First-principles data

Crystal; Symmetry; Theory; Remark; Second-order elastic constant C11 [GPa]; Second-order elastic constant C12 [GPa]; Second-order elastic constant C44 [GPa]
LaO2; Fm-3m, No. 225; HSEsol; doubtful: the cell is unstable against strain in DFT; -93.26; 268.2; 57.07